Computed values

Compound, Symmetry, Functional, Mean linear thermal expansion at 300 K in the full quasi-harmonic approximation by r2SCAN [10⁻⁶/K], "Share of the positive part of the expansion at 300 K that modes with a negative Grüneisen parameter cancel, by r2SCAN [%]"
CoAlB3O7(OH), Fmm2, DFT (r2SCAN), 4.3, 0.00